DFT results

formula, symmetry, method, result, experiment
TiGa₂F₈, "C2/m, #12", r2SCAN+U shifted to the HSE06 gap, refractive index at long wavelengths 1.70; electronic permittivity 2.90; refractive index at 589 nm 1.77; birefringence at long wavelengths 0.109; birefringence at 589 nm 0.187; Abbe number 11, -
Bi₂SbS₄Br, "C2/m, #12", r2SCAN shifted to the HSE06 gap + SOC, refractive index at 589 nm (along b) 4.26; refractive index at 589 nm (at 47° from c) 4.22; refractive index at 589 nm (at 24° from a) 4.51, -
C₈H₈Br₂N₄O₂Re, "C2/c, #15", r2SCAN+rVV10, quadrupole coupling size (O) 0.320 MHz; highest NQR line (O) 0.086 MHz; field gradient Vzz (Br) 30.5 ×10²¹ V/m²; field gradient's asymmetry (Br) 0.70; quadrupole coupling size (Br) 228 MHz; highest NQR line (Br) 123 MHz, -
MnNaS₂, "Pmn2₁, #31", r2SCAN shifted to the HSE06 gap, computed onset above band gap 0.33 eV; onset of direct absorption at 10 per μm 2.38 eV; direct absorption at 589 nm 4.4 per μm; efficiency of an ideal solar cell 0.5 μm thick by direct absorption 23.6 %, -
Tl₄LiF₅, "I4/m, #87", r2SCAN, hole mass (in the ab plane) 1.4 m_e; hole mass (along c) 0.97 m_e, -
AuRuHf₂, "P4/mmm, #123", r2SCAN, mean Bader charge (Hf) 1.59 e; mean Bader charge (Ru) -1.69 e; mean Bader charge (Au) -1.48 e, -
Fe₂ZrSi₂, "I4/mmm, #139", r2SCAN, states at the Fermi level 0.26 per eV per atom, -
IrNb, "P2₁/m, #11", r2SCAN, bulk modulus 255 GPa, "IrNb (CuAu type, P4/mmm): bulk modulus = 301 GPa"